r²SCAN predicts that the Σ41 (910)[001] symmetric tilt grain boundary in bcc Ta (remark: a lower structure may exist) has a minimum Ta-Ta distance of 2.65 Å.